Relaxed structures from a DFT study of these cases, among others:
- the reaction HBr(g) → HBr(surface, split or whole) on initially bare α-Al2O3(1-102), after adsorbing 0.8 HBr per nm²
- the reaction HBr(g) → HBr(surface, split or whole) on initially bare α-Al2O3(1-102), after adsorbing 1.6 HBr per nm²
- the removal of one surface atom as H2O(g) on initially bare α-Al2O3(1-102), after adsorbing 1.6 HBr per nm²
- the reaction HBr(g) → HBr(surface, split or whole) on initially bare α-Al2O3(1-102), after adsorbing 4.1 HBr per nm²
- the removal of one surface atom as AlBr3(g) on initially bare α-Al2O3(1-102), after adsorbing 4.1 HBr per nm²
- the removal of one surface atom as H2O(g) on initially bare α-Al2O3(1-102), after adsorbing 4.1 HBr per nm²
- the reaction HBr(g) → HBr(surface, split or whole) on initially bare α-Al2O3(1-102), after adsorbing 6.6 HBr per nm²
- the removal of one surface atom as AlBr3(g) on initially bare α-Al2O3(1-102), after adsorbing 6.6 HBr per nm²

They can include metastable forms and reference structures, such as a clean host or a free molecule. Learned potentials proposed many of the starting structures, and made any amorphous part.

The starting surface (60 Al and 90 O atoms), relaxed in r2SCAN+rVV10 with the first 50 atoms held:
150
Lattice="10.7983 0 0 0.6738 11.2722 0 0 0 28" pbc="T T F"
O 1.942 0.214 2
O 6.597 0.615 2
O 8.556 2.468 2
O 2.412 2.869 2
O 4.371 4.723 2
O 9.026 5.123 2
O 10.985 6.977 2
O 4.841 7.378 2
O 6.8 9.231 2
O 0.657 9.632 2
Al 8.32 0.701 2.405
Al 1.066 1.7 2.405
Al 4.136 2.955 2.405
Al 7.68 3.955 2.405
Al 10.75 5.21 2.405
Al 3.495 6.209 2.405
Al 6.565 7.464 2.405
Al 10.109 8.464 2.405
Al 2.38 9.719 2.405
Al 5.924 10.718 2.405
O 10.227 0.906 2.92
O 4.373 1.151 2.92
O 6.042 3.16 2.92
O 10.987 3.405 2.92
O 1.858 5.415 2.92
O 6.802 5.66 2.92
O 8.472 7.669 2.92
O 2.617 7.914 2.92
O 4.287 9.924 2.92
O 9.231 10.169 2.92
Al 2.884 0.315 3.686
Al 6.163 1.457 3.686
Al 9.498 2.569 3.686
Al 1.979 3.712 3.686
Al 5.314 4.824 3.686
Al 8.592 5.966 3.686
Al 1.129 7.078 3.686
Al 4.408 8.221 3.686
Al 7.743 9.333 3.686
Al 11.021 10.475 3.686
O 7.975 1.323 4.135
O 1.775 1.754 4.135
O 3.791 3.577 4.135
O 8.389 4.008 4.135
O 10.404 5.831 4.135
O 4.204 6.263 4.135
O 6.22 8.086 4.135
O 10.818 8.517 4.135
O 2.035 10.34 4.135
O 6.633 10.772 4.135
O 5.486 1.725 5.412
O 10.094 2.151 5.412
O 1.302 3.979 5.412
O 5.909 4.406 5.412
O 7.916 6.234 5.412
O 1.725 6.66 5.412
O 3.731 8.488 5.412
O 8.338 8.915 5.412
O 10.345 10.743 5.412
O 4.154 11.169 5.412
Al 8.593 0.927 5.804
Al 1.105 2.052 5.804
Al 4.408 3.181 5.804
Al 7.719 4.306 5.804
Al 11.022 5.435 5.804
Al 3.534 6.561 5.804
Al 6.837 7.69 5.804
Al 10.148 8.815 5.804
Al 2.653 9.944 5.804
Al 5.963 11.07 5.804
O 7.096 0.096 6.498
O 1.234 0.345 6.498
O 2.912 2.35 6.498
O 7.848 2.599 6.498
O 9.525 4.604 6.498
O 3.663 4.854 6.498
O 5.341 6.859 6.498
O 10.277 7.108 6.498
O 1.156 9.113 6.498
O 6.092 9.363 6.498
Al 3.04 0.643 7.192
Al 6.351 1.767 7.192
Al 9.654 2.897 7.192
Al 2.167 4.022 7.192
Al 5.469 5.152 7.192
Al 8.781 6.277 7.192
Al 1.284 7.406 7.192
Al 4.596 8.531 7.192
Al 7.898 9.66 7.191
Al 11.21 10.786 7.192
O 4.85 0.543 7.583
O 9.457 0.97 7.583
O 0.665 2.798 7.584
O 5.273 3.224 7.583
O 7.279 5.052 7.583
O 1.088 5.479 7.583
O 3.094 7.306 7.583
O 7.702 7.733 7.583
O 9.708 9.561 7.583
O 3.517 9.987 7.583
O 2.37 0.941 8.861
O 6.969 1.372 8.861
O 8.984 3.196 8.861
O 2.784 3.627 8.861
O 4.8 5.45 8.861
O 9.398 5.881 8.861
O 0.615 7.705 8.861
O 5.213 8.136 8.861
O 7.229 9.959 8.861
O 1.028 10.39 8.861
Al 5.445 0.125 9.309
Al 8.781 1.236 9.309
Al 1.26 2.379 9.31
Al 4.597 3.491 9.309
Al 7.873 4.634 9.309
Al 0.412 5.745 9.31
Al 3.689 6.888 9.309
Al 7.025 8 9.309
Al 10.303 9.143 9.309
Al 2.841 10.254 9.309
O 10.57 1.543 10.075
O 4.717 1.788 10.076
O 6.386 3.798 10.075
O 0.532 4.043 10.075
O 2.201 6.052 10.075
O 7.145 6.297 10.075
O 8.815 8.307 10.076
O 2.961 8.552 10.075
O 4.631 10.561 10.075
O 9.575 10.806 10.075
Al 3.079 0.994 10.59
Al 6.623 1.993 10.59
Al 9.693 3.249 10.591
Al 2.439 4.248 10.591
Al 5.509 5.503 10.59
Al 9.052 6.503 10.59
Al 1.324 7.758 10.59
Al 4.867 8.757 10.59
Al 7.938 10.011 10.59
Al 0.683 11.012 10.59
O 6.388 0.226 10.995
O 8.346 2.08 10.995
O 2.203 2.481 10.995
O 4.162 4.334 10.995
O 8.817 4.735 10.995
O 10.776 6.589 10.995
O 4.632 6.989 10.995
O 6.591 8.843 10.995
O 11.246 9.244 10.995
O 2.406 11.097 10.995

The surface at one coverage (60 Al, 1 Br, 1 H and 90 O atoms), relaxed in r2SCAN+rVV10 with the first 50 atoms held:
152
Lattice="10.7983 0 0 0.6738 11.2722 0 0 0 28" pbc="T T F"
O 1.942 0.214 2
O 6.597 0.615 2
O 8.556 2.468 2
O 2.412 2.869 2
O 4.371 4.723 2
O 9.026 5.123 2
O 10.985 6.977 2
O 4.841 7.378 2
O 6.8 9.231 2
O 0.657 9.632 2
Al 8.32 0.701 2.405
Al 1.066 1.7 2.405
Al 4.136 2.955 2.405
Al 7.68 3.955 2.405
Al 10.75 5.21 2.405
Al 3.495 6.209 2.405
Al 6.565 7.464 2.405
Al 10.109 8.464 2.405
Al 2.38 9.719 2.405
Al 5.924 10.718 2.405
O 10.227 0.906 2.92
O 4.373 1.151 2.92
O 6.042 3.16 2.92
O 10.987 3.405 2.92
O 1.858 5.415 2.92
O 6.802 5.66 2.92
O 8.472 7.669 2.92
O 2.617 7.914 2.92
O 4.287 9.924 2.92
O 9.231 10.169 2.92
Al 2.884 0.315 3.686
Al 6.163 1.457 3.686
Al 9.498 2.569 3.686
Al 1.979 3.712 3.686
Al 5.314 4.824 3.686
Al 8.592 5.966 3.686
Al 1.129 7.078 3.686
Al 4.408 8.221 3.686
Al 7.743 9.333 3.686
Al 11.021 10.475 3.686
O 7.975 1.323 4.135
O 1.775 1.754 4.135
O 3.791 3.577 4.135
O 8.389 4.008 4.135
O 10.404 5.831 4.135
O 4.204 6.263 4.135
O 6.22 8.086 4.135
O 10.818 8.517 4.135
O 2.035 10.34 4.135
O 6.633 10.772 4.135
O 5.487 1.722 5.407
O 10.095 2.152 5.414
O 1.304 3.979 5.414
O 5.908 4.409 5.408
O 7.915 6.233 5.413
O 1.726 6.66 5.412
O 3.731 8.488 5.414
O 8.339 8.916 5.41
O 10.346 10.745 5.412
O 4.151 11.17 5.413
Al 8.593 0.927 5.805
Al 1.105 2.051 5.804
Al 4.413 3.175 5.796
Al 7.716 4.303 5.803
Al 11.02 5.433 5.805
Al 3.534 6.563 5.804
Al 6.838 7.693 5.805
Al 10.148 8.818 5.805
Al 2.65 9.947 5.806
Al 5.962 11.073 5.806
O 7.097 0.094 6.494
O 1.232 0.347 6.501
O 2.915 2.352 6.503
O 7.845 2.599 6.495
O 9.523 4.601 6.499
O 3.666 4.856 6.502
O 5.34 6.858 6.505
O 10.279 7.107 6.496
O 1.156 9.114 6.497
O 6.09 9.363 6.496
Al 3.045 0.64 7.196
Al 6.362 1.754 7.201
Al 9.648 2.889 7.197
Al 2.171 4.02 7.192
Al 5.463 5.155 7.189
Al 8.778 6.277 7.186
Al 1.287 7.41 7.185
Al 4.595 8.537 7.192
Al 7.899 9.665 7.191
Al 11.203 10.793 7.197
O 4.849 0.547 7.582
O 9.444 0.973 7.591
O 0.669 2.798 7.586
O 5.282 3.223 7.554
O 7.268 5.051 7.585
O 1.092 5.476 7.581
O 3.095 7.305 7.585
O 7.702 7.734 7.574
O 9.71 9.56 7.58
O 3.514 9.987 7.586
O 9.398 5.885 8.849
O 2.368 0.941 8.864
O 6.93 1.387 8.879
O 8.972 3.196 8.859
O 2.814 3.634 8.871
O 4.769 5.415 8.896
O 0.623 7.703 8.859
O 5.21 8.126 8.859
O 7.232 9.956 8.858
O 1.029 10.391 8.861
Al 4.638 3.439 9.241
Al 5.484 0.18 9.333
Al 8.702 1.249 9.329
Al 1.24 2.344 9.3
Al 7.866 4.615 9.306
Al 0.397 5.762 9.289
Al 3.687 6.898 9.311
Al 7.034 8.022 9.294
Al 10.305 9.15 9.307
Al 2.843 10.258 9.318
O 7.164 6.315 10.048
O 10.566 1.549 10.078
O 4.683 1.805 10.082
O 6.335 3.839 10.086
O 0.522 4.047 10.052
O 2.21 6.04 10.077
O 8.824 8.306 10.068
O 2.964 8.547 10.083
O 4.636 10.568 10.078
O 9.572 10.807 10.074
Al 2.343 4.245 10.544
Al 3.08 0.992 10.607
Al 9.68 3.237 10.592
Al 5.58 5.543 10.559
Al 9.052 6.503 10.579
Al 1.32 7.763 10.594
Al 4.878 8.767 10.59
Al 7.942 10.003 10.593
Al 0.669 11.021 10.588
Al 6.575 2.015 10.928
O 6.391 0.197 10.997
O 8.354 2.076 10.996
O 2.199 2.496 10.997
O 8.81 4.736 10.976
O 10.779 6.583 10.983
O 4.644 6.977 10.988
O 6.599 8.825 10.987
O 11.245 9.246 10.991
O 2.397 11.105 10.993
O 4.096 4.375 11.118
H 4.374 3.752 11.84
Br 5.757 2.67 13.091

The surface at one coverage (60 Al, 2 Br, 2 H and 90 O atoms), relaxed in r2SCAN+rVV10 with the first 50 atoms held:
154
Lattice="10.7983 0 0 0.6738 11.2722 0 0 0 28" pbc="T T F"
O 1.942 0.214 2
O 6.597 0.615 2
O 8.556 2.468 2
O 2.412 2.869 2
O 4.371 4.723 2
O 9.026 5.123 2
O 10.985 6.977 2
O 4.841 7.378 2
O 6.8 9.231 2
O 0.657 9.632 2
Al 8.32 0.701 2.405
Al 1.066 1.7 2.405
Al 4.136 2.955 2.405
Al 7.68 3.955 2.405
Al 10.75 5.21 2.405
Al 3.495 6.209 2.405
Al 6.565 7.464 2.405
Al 10.109 8.464 2.405
Al 2.38 9.719 2.405
Al 5.924 10.718 2.405
O 10.227 0.906 2.92
O 4.373 1.151 2.92
O 6.042 3.16 2.92
O 10.987 3.405 2.92
O 1.858 5.415 2.92
O 6.802 5.66 2.92
O 8.472 7.669 2.92
O 2.617 7.914 2.92
O 4.287 9.924 2.92
O 9.231 10.169 2.92
Al 2.884 0.315 3.686
Al 6.163 1.457 3.686
Al 9.498 2.569 3.686
Al 1.979 3.712 3.686
Al 5.314 4.824 3.686
Al 8.592 5.966 3.686
Al 1.129 7.078 3.686
Al 4.408 8.221 3.686
Al 7.743 9.333 3.686
Al 11.021 10.475 3.686
O 7.975 1.323 4.135
O 1.775 1.754 4.135
O 3.791 3.577 4.135
O 8.389 4.008 4.135
O 10.404 5.831 4.135
O 4.204 6.263 4.135
O 6.22 8.086 4.135
O 10.818 8.517 4.135
O 2.035 10.34 4.135
O 6.633 10.772 4.135
O 5.487 1.727 5.409
O 10.091 2.152 5.411
O 1.303 3.977 5.411
O 5.909 4.405 5.416
O 7.916 6.233 5.413
O 1.727 6.658 5.412
O 3.733 8.491 5.412
O 8.338 8.916 5.412
O 10.345 10.743 5.411
O 4.148 11.172 5.409
Al 8.598 0.93 5.806
Al 1.099 2.055 5.799
Al 4.409 3.181 5.804
Al 7.722 4.305 5.807
Al 11.024 5.432 5.804
Al 3.537 6.557 5.807
Al 6.838 7.689 5.803
Al 10.15 8.814 5.804
Al 2.654 9.949 5.805
Al 5.954 11.074 5.795
O 7.094 0.1 6.501
O 1.232 0.351 6.504
O 2.912 2.352 6.504
O 7.845 2.598 6.503
O 9.528 4.6 6.498
O 3.663 4.847 6.508
O 5.343 6.857 6.498
O 10.278 7.104 6.497
O 1.157 9.115 6.495
O 6.092 9.369 6.5
Al 3.021 0.651 7.211
Al 6.361 1.767 7.19
Al 9.65 2.897 7.212
Al 2.168 4.012 7.199
Al 5.48 5.15 7.197
Al 8.78 6.271 7.193
Al 1.289 7.405 7.188
Al 4.592 8.537 7.186
Al 7.9 9.663 7.185
Al 11.205 10.791 7.192
O 4.84 0.55 7.555
O 9.455 0.97 7.585
O 0.669 2.79 7.575
O 5.276 3.215 7.59
O 7.288 5.046 7.588
O 1.096 5.47 7.585
O 3.099 7.312 7.576
O 7.7 7.736 7.58
O 9.706 9.56 7.578
O 3.518 9.997 7.585
O 0.622 7.704 8.849
O 2.399 0.942 8.909
O 6.945 1.329 8.896
O 8.996 3.167 8.878
O 2.778 3.578 8.894
O 4.789 5.449 8.854
O 9.402 5.874 8.856
O 5.216 8.137 8.857
O 7.227 9.977 8.863
O 1.02 10.39 8.858
Al 5.414 0.126 9.224
Al 8.816 1.3 9.337
Al 1.242 2.342 9.28
Al 4.59 3.479 9.308
Al 7.935 4.597 9.32
Al 0.4 5.728 9.306
Al 3.702 6.909 9.299
Al 7.013 7.969 9.295
Al 10.331 9.142 9.287
Al 2.84 10.294 9.317
O 8.826 8.299 10.047
O 10.587 1.52 10.086
O 4.757 1.765 10.085
O 6.381 3.818 10.059
O 0.586 4.03 10.075
O 2.213 6.081 10.054
O 7.147 6.301 10.069
O 2.971 8.567 10.073
O 4.672 10.543 10.057
O 9.56 10.816 10.078
Al 8.002 9.933 10.542
Al 6.609 2.068 10.564
Al 2.426 4.327 10.557
Al 5.514 5.5 10.578
Al 9.053 6.49 10.597
Al 1.328 7.759 10.582
Al 4.87 8.753 10.605
Al 0.672 11.003 10.609
Al 3.195 0.863 10.849
Al 9.742 3.228 10.925
O 8.3 2.071 10.996
O 4.146 4.325 10.975
O 8.8 4.743 10.988
O 10.782 6.581 10.974
O 4.641 6.987 10.986
O 6.608 8.853 10.99
O 11.23 9.234 10.981
O 2.391 11.078 10.991
O 6.438 0.185 11.097
O 2.225 2.459 11.078
H 5.778 0.066 11.829
H 1.59 2.384 11.84
Br 4.098 0.607 13.064
Br 10.717 2.927 13.087

The surface at one coverage (60 Al, 5 Br, 5 H and 90 O atoms), relaxed in r2SCAN+rVV10 with the first 50 atoms held:
160
Lattice="10.7983 0 0 0.6738 11.2722 0 0 0 28" pbc="T T F"
O 1.942 0.214 2
O 6.597 0.615 2
O 8.556 2.468 2
O 2.412 2.869 2
O 4.371 4.723 2
O 9.026 5.123 2
O 10.985 6.977 2
O 4.841 7.378 2
O 6.8 9.231 2
O 0.657 9.632 2
Al 8.32 0.701 2.405
Al 1.066 1.7 2.405
Al 4.136 2.955 2.405
Al 7.68 3.955 2.405
Al 10.75 5.21 2.405
Al 3.495 6.209 2.405
Al 6.565 7.464 2.405
Al 10.109 8.464 2.405
Al 2.38 9.719 2.405
Al 5.924 10.718 2.405
O 10.227 0.906 2.92
O 4.373 1.151 2.92
O 6.042 3.16 2.92
O 10.987 3.405 2.92
O 1.858 5.415 2.92
O 6.802 5.66 2.92
O 8.472 7.669 2.92
O 2.617 7.914 2.92
O 4.287 9.924 2.92
O 9.231 10.169 2.92
Al 2.884 0.315 3.686
Al 6.163 1.457 3.686
Al 9.498 2.569 3.686
Al 1.979 3.712 3.686
Al 5.314 4.824 3.686
Al 8.592 5.966 3.686
Al 1.129 7.078 3.686
Al 4.408 8.221 3.686
Al 7.743 9.333 3.686
Al 11.021 10.475 3.686
O 7.975 1.323 4.135
O 1.775 1.754 4.135
O 3.791 3.577 4.135
O 8.389 4.008 4.135
O 10.404 5.831 4.135
O 4.204 6.263 4.135
O 6.22 8.086 4.135
O 10.818 8.517 4.135
O 2.035 10.34 4.135
O 6.633 10.772 4.135
O 5.489 1.723 5.411
O 10.093 2.155 5.41
O 1.305 3.977 5.411
O 5.909 4.409 5.41
O 7.918 6.232 5.411
O 1.724 6.664 5.41
O 3.734 8.486 5.411
O 8.338 8.918 5.41
O 10.348 10.741 5.411
O 4.153 11.172 5.41
Al 8.594 0.923 5.8
Al 1.104 2.057 5.805
Al 4.41 3.178 5.8
Al 7.718 4.311 5.805
Al 11.023 5.432 5.8
Al 3.533 6.566 5.805
Al 6.839 7.687 5.8
Al 10.147 8.82 5.805
Al 2.654 9.941 5.8
Al 5.962 11.074 5.805
O 7.097 0.095 6.51
O 1.234 0.347 6.5
O 2.913 2.349 6.51
O 7.847 2.602 6.5
O 9.526 4.603 6.51
O 3.663 4.856 6.5
O 5.342 6.858 6.51
O 10.277 7.11 6.5
O 1.157 9.112 6.51
O 6.092 9.365 6.5
Al 3.038 0.641 7.19
Al 6.357 1.768 7.21
Al 9.652 2.895 7.19
Al 2.172 4.023 7.21
Al 5.468 5.149 7.19
Al 8.786 6.277 7.21
Al 1.283 7.404 7.19
Al 4.601 8.532 7.21
Al 7.897 9.658 7.19
Al 11.215 10.786 7.21
O 4.847 0.544 7.583
O 9.453 0.971 7.561
O 0.662 2.798 7.583
O 5.269 3.226 7.562
O 7.276 5.053 7.583
O 1.084 5.48 7.561
O 3.091 7.307 7.583
O 7.698 7.734 7.561
O 9.705 9.562 7.583
O 3.513 9.989 7.562
O 2.339 0.902 8.883
O 6.951 1.384 8.89
O 8.953 3.156 8.883
O 2.767 3.639 8.89
O 4.768 5.411 8.883
O 9.38 5.893 8.89
O 0.584 7.665 8.883
O 5.196 8.148 8.89
O 7.197 9.919 8.883
O 1.011 10.402 8.89
Al 8.747 1.24 9.243
Al 4.562 3.494 9.243
Al 0.377 5.749 9.243
Al 6.991 8.003 9.243
Al 2.807 10.258 9.243
Al 5.467 0.139 9.31
Al 1.282 2.394 9.31
Al 7.896 4.648 9.31
Al 3.711 6.902 9.31
Al 10.325 9.157 9.31
O 4.7 1.813 10.027
O 0.515 4.068 10.027
O 7.129 6.322 10.027
O 2.944 8.577 10.027
O 9.558 10.831 10.027
O 10.547 1.575 10.068
O 6.363 3.829 10.068
O 2.178 6.084 10.068
O 8.792 8.338 10.068
O 4.607 10.593 10.068
Al 3.143 1.011 10.568
Al 9.756 3.266 10.568
Al 5.572 5.52 10.568
Al 1.387 7.775 10.568
Al 8.001 10.029 10.568
Al 6.451 2.029 10.837
Al 2.267 4.284 10.837
Al 8.88 6.538 10.837
Al 4.696 8.792 10.837
Al 11.309 11.047 10.837
O 6.389 0.186 10.967
O 2.204 2.441 10.967
O 8.818 4.695 10.967
O 4.633 6.95 10.967
O 11.247 9.204 10.966
O 8.319 2.071 11.056
O 4.134 4.325 11.056
O 10.748 6.579 11.056
O 6.563 8.834 11.056
O 2.379 11.088 11.056
H 8.596 1.499 11.825
H 4.412 3.753 11.825
H 11.025 6.008 11.825
H 6.841 8.262 11.825
H 2.656 10.516 11.825
Br 9.919 0.348 13.036
Br 5.734 2.603 13.036
Br 1.55 4.857 13.036
Br 8.164 7.112 13.036
Br 3.979 9.366 13.036

The surface at one coverage (60 Al, 8 Br, 8 H and 90 O atoms), relaxed in r2SCAN+rVV10 with the first 50 atoms held:
166
Lattice="10.7983 0 0 0.6738 11.2722 0 0 0 28" pbc="T T F"
O 1.942 0.214 2
O 6.597 0.615 2
O 8.556 2.468 2
O 2.412 2.869 2
O 4.371 4.723 2
O 9.026 5.123 2
O 10.985 6.977 2
O 4.841 7.378 2
O 6.8 9.231 2
O 0.657 9.632 2
Al 8.32 0.701 2.405
Al 1.066 1.7 2.405
Al 4.136 2.955 2.405
Al 7.68 3.955 2.405
Al 10.75 5.21 2.405
Al 3.495 6.209 2.405
Al 6.565 7.464 2.405
Al 10.109 8.464 2.405
Al 2.38 9.719 2.405
Al 5.924 10.718 2.405
O 10.227 0.906 2.92
O 4.373 1.151 2.92
O 6.042 3.16 2.92
O 10.987 3.405 2.92
O 1.858 5.415 2.92
O 6.802 5.66 2.92
O 8.472 7.669 2.92
O 2.617 7.914 2.92
O 4.287 9.924 2.92
O 9.231 10.169 2.92
Al 2.884 0.315 3.686
Al 6.163 1.457 3.686
Al 9.498 2.569 3.686
Al 1.979 3.712 3.686
Al 5.314 4.824 3.686
Al 8.592 5.966 3.686
Al 1.129 7.078 3.686
Al 4.408 8.221 3.686
Al 7.743 9.333 3.686
Al 11.021 10.475 3.686
O 7.975 1.323 4.135
O 1.775 1.754 4.135
O 3.791 3.577 4.135
O 8.389 4.008 4.135
O 10.404 5.831 4.135
O 4.204 6.263 4.135
O 6.22 8.086 4.135
O 10.818 8.517 4.135
O 2.035 10.34 4.135
O 6.633 10.772 4.135
O 5.494 1.716 5.409
O 10.095 2.153 5.409
O 1.31 3.986 5.411
O 5.914 4.409 5.404
O 7.925 6.239 5.408
O 1.719 6.666 5.411
O 3.74 8.494 5.413
O 8.32 8.914 5.407
O 10.35 10.744 5.397
O 4.151 11.163 5.417
Al 8.601 0.918 5.801
Al 1.11 2.051 5.803
Al 4.408 3.163 5.8
Al 7.728 4.301 5.8
Al 11.028 5.447 5.805
Al 3.526 6.58 5.798
Al 6.839 7.693 5.798
Al 10.132 8.822 5.791
Al 2.662 9.944 5.805
Al 5.955 11.079 5.801
O 7.095 0.095 6.525
O 1.244 0.346 6.516
O 2.913 2.336 6.509
O 7.854 2.595 6.528
O 9.535 4.596 6.51
O 3.662 4.865 6.495
O 5.344 6.877 6.513
O 10.272 7.117 6.52
O 1.155 9.107 6.477
O 6.088 9.37 6.53
Al 3.029 0.625 7.245
Al 6.362 1.757 7.224
Al 9.66 2.882 7.213
Al 2.165 4.042 7.178
Al 5.48 5.153 7.163
Al 8.783 6.275 7.195
Al 1.266 7.435 7.234
Al 4.593 8.552 7.23
Al 7.87 9.662 7.224
Al 11.239 10.77 7.191
O 5.262 3.212 7.542
O 7.294 5.046 7.538
O 9.68 9.556 7.513
O 4.851 0.537 7.58
O 9.474 0.954 7.554
O 0.673 2.801 7.557
O 1.074 5.501 7.576
O 3.094 7.332 7.563
O 7.699 7.729 7.586
O 3.51 9.994 7.621
O 4.831 5.458 8.826
O 0.992 10.287 8.848
O 6.957 1.321 8.931
O 9.034 3.116 8.943
O 2.758 3.592 8.857
O 9.355 5.824 8.894
O 0.601 7.751 8.946
O 2.375 0.912 8.958
O 5.186 8.104 8.971
O 7.18 9.89 8.952
Al 1.358 2.428 9.229
Al 4.539 3.472 9.226
Al 7.949 4.61 9.21
Al 3.718 6.86 9.211
Al 10.3 9.257 9.191
Al 5.453 0.109 9.274
Al 8.804 1.13 9.259
Al 0.352 5.737 9.288
Al 7.041 7.989 9.288
Al 2.695 10.307 9.365
O 6.457 3.785 9.862
O 2.244 6.056 9.925
O 9.509 10.742 9.929
O 10.659 1.565 9.977
O 4.73 1.787 10.022
O 0.577 4.05 10.04
O 7.149 6.283 10.053
O 8.858 8.318 10.091
O 2.951 8.527 10.119
O 4.669 10.554 10.107
H 0.198 0.818 10.52
Al 5.629 5.32 10.572
Al 6.501 2.146 10.698
Al 1.418 7.53 10.712
Al 4.726 8.818 10.716
Al 3.244 0.916 10.832
Al 9.904 3.178 10.75
Al 2.434 4.405 10.786
Al 8.993 6.582 10.824
Al 8.145 9.966 10.785
O 4.2 4.266 10.851
O 10.755 6.512 10.945
O 8.373 1.924 10.993
O 2.202 2.48 11.049
O 8.787 4.62 11.014
O 6.35 0.217 11.061
O 4.671 6.843 11.06
O 6.566 8.79 11.103
O 2.426 11.072 11.119
H 8.531 1.367 11.783
H 1.588 2.376 11.825
H 8.191 4.428 11.787
H 4.06 6.601 11.8
H 5.773 0.122 11.859
H 6.821 8.197 11.864
O 0.975 8.88 11.859
H 10.943 8.79 12.369
Al 2.091 10.153 12.563
Br 6.457 3.468 12.802
Br 2.25 5.598 12.89
Br 10.581 2.781 12.979
Br 8.112 6.86 13.03
Br 8.987 10.239 12.983
Br 4.042 0.969 13.071
Br 4.068 8.909 13.121
Br 1.37 10.851 14.559

The surface at one coverage (60 Al, 10 Br, 10 H and 90 O atoms), relaxed in r2SCAN+rVV10 with the first 50 atoms held:
170
Lattice="10.7983 0 0 0.6738 11.2722 0 0 0 28" pbc="T T F"
O 1.942 0.214 2
O 6.597 0.615 2
O 8.556 2.468 2
O 2.412 2.869 2
O 4.371 4.723 2
O 9.026 5.123 2
O 10.985 6.977 2
O 4.841 7.378 2
O 6.8 9.231 2
O 0.657 9.632 2
Al 8.32 0.701 2.405
Al 1.066 1.7 2.405
Al 4.136 2.955 2.405
Al 7.68 3.955 2.405
Al 10.75 5.21 2.405
Al 3.495 6.209 2.405
Al 6.565 7.464 2.405
Al 10.109 8.464 2.405
Al 2.38 9.719 2.405
Al 5.924 10.718 2.405
O 10.227 0.906 2.92
O 4.373 1.151 2.92
O 6.042 3.16 2.92
O 10.987 3.405 2.92
O 1.858 5.415 2.92
O 6.802 5.66 2.92
O 8.472 7.669 2.92
O 2.617 7.914 2.92
O 4.287 9.924 2.92
O 9.231 10.169 2.92
Al 2.884 0.315 3.686
Al 6.163 1.457 3.686
Al 9.498 2.569 3.686
Al 1.979 3.712 3.686
Al 5.314 4.824 3.686
Al 8.592 5.966 3.686
Al 1.129 7.078 3.686
Al 4.408 8.221 3.686
Al 7.743 9.333 3.686
Al 11.021 10.475 3.686
O 7.975 1.323 4.135
O 1.775 1.754 4.135
O 3.791 3.577 4.135
O 8.389 4.008 4.135
O 10.404 5.831 4.135
O 4.204 6.263 4.135
O 6.22 8.086 4.135
O 10.818 8.517 4.135
O 2.035 10.34 4.135
O 6.633 10.772 4.135
O 5.493 1.727 5.414
O 10.094 2.164 5.418
O 1.313 3.982 5.418
O 5.903 4.404 5.417
O 7.916 6.218 5.408
O 1.725 6.657 5.409
O 3.737 8.489 5.416
O 8.326 8.913 5.391
O 10.347 10.755 5.391
O 4.154 11.177 5.41
Al 8.601 0.934 5.799
Al 1.11 2.071 5.803
Al 4.413 3.181 5.806
Al 7.718 4.308 5.8
Al 11.036 5.443 5.815
Al 3.521 6.568 5.808
Al 6.844 7.675 5.793
Al 10.134 8.799 5.788
Al 2.651 9.942 5.8
Al 5.959 11.079 5.795
O 7.097 0.105 6.514
O 1.236 0.362 6.502
O 2.919 2.361 6.53
O 7.852 2.603 6.534
O 9.531 4.595 6.532
O 3.668 4.861 6.533
O 5.341 6.858 6.514
O 10.263 7.092 6.487
O 1.149 9.096 6.455
O 6.093 9.369 6.501
Al 11.212 10.771 7.148
Al 3.043 0.643 7.204
Al 6.364 1.76 7.22
Al 9.656 2.891 7.236
Al 2.168 4.059 7.231
Al 5.462 5.162 7.216
Al 8.813 6.252 7.222
Al 1.253 7.42 7.243
Al 4.581 8.542 7.195
Al 7.883 9.665 7.177
O 7.723 7.718 7.541
O 9.674 9.556 7.494
O 4.859 0.547 7.573
O 9.462 0.961 7.556
O 0.681 2.818 7.583
O 5.284 3.219 7.584
O 7.285 5.035 7.565
O 1.088 5.5 7.601
O 3.088 7.32 7.595
O 3.498 10.008 7.571
O 5.227 8.157 8.847
O 0.964 10.287 8.78
O 2.38 0.928 8.917
O 6.953 1.321 8.942
O 4.792 5.407 8.934
O 0.498 7.7 8.871
O 7.213 9.891 8.909
O 9.007 3.117 8.966
O 2.799 3.583 8.958
O 9.39 5.802 8.954
Al 5.485 0.092 9.247
Al 1.354 2.409 9.232
Al 7.881 4.561 9.231
Al 7.037 8.022 9.193
Al 10.335 9.201 9.168
Al 2.654 10.365 9.234
Al 8.81 1.082 9.27
Al 4.629 3.508 9.282
Al 3.611 6.827 9.316
Al 0.482 5.942 9.427
O 10.651 1.555 9.948
O 7.159 6.319 9.934
O 6.414 3.803 10.034
O 2.216 5.972 10.019
O 2.964 8.679 9.988
O 4.681 10.559 10.007
O 9.536 10.695 9.961
O 4.724 1.799 10.089
O 0.566 4.045 10.119
O 8.822 8.284 10.06
H 0.214 0.812 10.497
Al 4.78 8.8 10.515
Al 8.912 6.539 10.602
Al 6.5 2.076 10.749
Al 9.881 3.154 10.746
Al 2.335 4.358 10.748
Al 5.621 5.635 10.741
H 2.369 8.458 10.738
Al 3.256 0.839 10.808
Al 8.164 9.906 10.789
O 4.55 7.05 10.921
O 2.312 11.136 10.936
O 6.373 0.139 11.042
O 8.361 1.903 10.993
O 2.263 2.428 11.119
O 4.202 4.318 11.09
O 8.748 4.607 11.066
O 6.538 8.804 11.073
O 10.581 6.511 11.177
H 2.163 10.62 11.741
H 8.559 1.41 11.813
H 6.661 8.167 11.824
H 6.453 11.268 11.824
H 1.605 2.281 11.853
H 4.49 3.759 11.856
H 8.188 4.505 11.864
Al 0.513 6.757 12.733
Br 6.83 6.188 12.869
Br 3.883 0.037 12.993
Br 10.515 2.432 12.951
Br 6.131 2.707 13.004
Br 1.828 8.636 12.964
Br 8.897 9.803 13.023
Br 2.015 4.997 13.151
H 9.472 7.648 13.83
O 10.021 6.841 13.939
Br 8.869 4.276 15.711
Al 9.835 6.328 15.74
Br 1.198 6.374 16.455
Br 8.481 7.999 16.471
